| formula | space group | theory | remark | E_mix (ref. HfZrS2Se2 and HfTiS2Se2, both P2/m) [meV atom⁻¹] |
|---|---|---|---|---|
| monoclinic TiZrHf2S4Se4 | C2/m | HSE06+D3(BJ) | doubtful: the cell and its end members may not have kept one structure | 5.880 |